Lu2SnAt2 (space group R-3m) / r2SCAN meta-GGA / non-SOC r2SCAN band gap: 0.21 eV
triclinic BaAl2GeS6 (space group P1) / r2SCAN meta-GGA / non-SOC r2SCAN band gap: 3.21 eV